When a free-standing 2D crystal of α-gallium(II) telluride (3-layer-thick film) is calculated with PBE+D3(BJ), the mean NN distance is 2.560 Å, the thickness d from the bottommost to the topmost atom is 20.14 Å and the mean interlayer distance is 7.333 Å.
When P substituting for Si (site 3 of 3) in GeSi3 [Pmma] (1 in 24) is calculated with LDA (remark: doubtful), the ΔE_sub is 0.14 eV.